Computed values

When Zr2CrZn [P4/mmm] is calculated with r²SCAN, the average DOS within approximately ±0.2 eV of the Fermi level is 1.059 states/eV per atom and the mean magnitude of the group velocity on the Fermi surface is 2.965 10⁵ m/s.
When Cs4TeHI [I4mm] is calculated with GGA-PBEsol, the formation energy per atom is -0.98 eV atom⁻¹.
When a sheet of MgI2 [R-3m] (3 layers) is calculated with HSE06+D3, the computed Eg is 4.53 eV.
We ran HSE on Ba2Sr3Au2O8 [Fmm2] and found that its average nearest-neighbour interatomic distance is 2.210 Å, its unit cell dimension a is 6.695 Å, its length of lattice vector b is 12.06 Å, its lattice parameter c is 11.95 Å, its average distance between Ba and its 8 nearest neighbours is 2.768 Å and its average distance between Sr and its 8 nearest neighbours is 2.706 Å.
When a neutral missing fluorine atom in Rb2OsF6 [P-3m1] (27-site supercell, all Δμ = 0 relative to the elemental phases) is calculated with SevenNet-0 (machine-learned potential), the E_f is 3.86 eV.
We ran GGA-PBEsol on Ta3W2Ru [P4/mmm] and found that its formation energy per atom is -0.22 eV atom⁻¹.
When a PtCu2Al(010) slab [C2/m] (d_slab = 4.2 Å) is calculated with DFT-LDA (remark: doubtful: it includes the strain energy of another functional's geometry), the surface energy is 2.51 J m⁻².
We ran GGA-PBEsol on a Fe2NiGa inverse Heusler alloy(110) slab (d_slab = 6.0 Å) (remark: doubtful) and found that its spin polarization near EF is -46.51 %.
We ran GGA-PBEsol on a Sr2CuOsO6(100) slab [I4/m] (d_slab = 8.0 Å) (remark: doubtful: the cell isn't fully relaxed) and found that its electron work function is 4.69 eV.
When IrNi2 [I4/mmm] is calculated with optB86b-vdW (remark: doubtful: it includes the strain energy of another functional's geometry), the formation energy per atom is 0.06 eV atom⁻¹.
When an antimony-for-magnesium substitution in alpha-Mg2C3 (1 out of 12) is calculated with r²SCAN, the computed largest eigenvalue gap in the neighborhood of the Fermi level is 0.834 eV and the computed energy of the lowest unoccupied state relative to the highest occupied state is 0.000 eV.
We ran MACE-MPA-0+D3(BJ) (machine-learned potential) on the (110) surface of half-Heusler VRuSb [F-43m] (6.3 Å film) and found that its surface energy is 1.89 J m⁻².